Simulation summary

## Ta₃V₃Si₂Ge (P-6)
PBEsol+SOC results
remark: doubtful: it includes the strain energy of another functional's geometry
enthalpy of mixing ΔH_mix from the P-62m end members TaVGe and TaVSi: -11.84 meV per atom